Within DFT (LDA), a (100) slab of tetragonal lithium chloride (LiCl) (space group P42/mnm) (13.1 Å thick film) is found to have an ionization energy of 7.7 eV.
Neutral S on the Se site in a sheet of SnSSe (simulation box of 24 atoms) was studied in DFT (PBEsol), where its ionization energy equals 6.4 eV.
Within hybrid DFT (HSE06), tetragonal Ga3In2Sb5(100) surface (space group I-4m2) (4.4 Å thick film) is found to have an ionization energy of 5.1 eV.
Within rVV10, a two-dimensional (2D) nanosheet of monoclinic Pt2SnVSe8 (space group C2/m) (2-layer-thick film) is found to have an ionization energy of 5.3 eV.
A two-dimensional (2D) nanosheet of monoclinic Bi5SbSe2Te7 (space group Cm) (1 monolayer) was studied in HISS, where its ionization energy equals 5.8 eV.
Within hybrid DFT (HSE06), the (10-10) surface of CaSn2Te3 (space group P-3m1) (11.6 Å film) is found to have an ionization energy of 5.1 eV.
A two-dimensional (2D) nanosheet of rhombohedral UNa2I6 (space group R-3) (2-layer-thick film) was studied in r2SCAN+SOC, where its ionization energy equals 6.0 eV.
Within hybrid DFT (HSE06), the (100) surface of K2MgSnTe4 (space group I-42m) (12.8 Å film) is found to have an ionization energy of 6.0 eV.
Within DFT (PBEsol), the (010) surface of Cu2HgGeSTe3 (space group Cm) (8.5 Å film) is found to have an ionization energy of 4.9 eV.
Within DFT (LDA), a neutral vacant F site (site 1 of 6) in a sheet of CaSb2F12 (simulation box of 30 atoms) (remark: doubtful) is found to have an ionization energy of 8.4 eV.
Within DFT (r2SCAN), a (001) slab of valentinite (diantimony trioxide) (5.4 Å thick film) is found to have an ionization energy of 6.1 eV.
Within rVV10, a two-dimensional (2D) nanosheet of monoclinic Ge4SSe3 (space group P21/m) (1 monolayer) is found to have an ionization energy of 4.8 eV.